AlCoMn₂ in F4̄3m | GGA-PBEsol (remark: doubtful; without LO-TO splitting) | top zone-centre optical mode: 381 cm^-1